At the B3LYP-D4/C-PCM with 12 explicit outer waters level, [Zr(C3H6NO2)(OH)3(H2O)] in water (octahedral, singlet, ligand bound by 1 amine N and 1 carboxyl O; ligand, in any protonation state: L-alaninate) shows an avg. d(Zr–O_carboxyl) of 2.145 Å, an average Zr–N(amino) bond distance of 2.400 Å, an average zirconium–hydroxide bond distance of 2.023 Å, a Zr–water bond distance (avg.) of 2.307 Å, a number of solute–H···OH₂ hydrogen bonds to the outer waters of 5 and a number of hydrogen bonds accepted from outer-sphere water molecules of 6.